Q: What does LDA give for the (100) surface of Ag3Sn (space group Pmmn) (7.1 Å film)?
A: The DOS within ~0.2 eV of EF is 0.289 states/eV per atom.

Q: What does AM05 give for a neutral aluminum vacancy (site 3 of 4) in InAl4Sb5 (space group #1) (30-atom cell)?
A: The largest local magnetic moment (spin contribution) is 0.174 μ_B.